At the r²SCAN level, the coincidence interface of C54 TiSi2(001) with Ru(0001) (matched at 1:3 surface cells, rotated by 29.9°, Ru strained by 2% and 1.4%, with a the shortest axis and c the longest) (remark: not checked against measurements; an idealized interface) shows a cleavage energy within the TiSi2, with the interfacial TiSi2 layer remaining attached of 3.43 J m⁻².